Calculated properties

GGA-PBEsol run on NaInSnTe4 (I-4, no. 82) finished: cell volume per atom = 38 Å³ per atom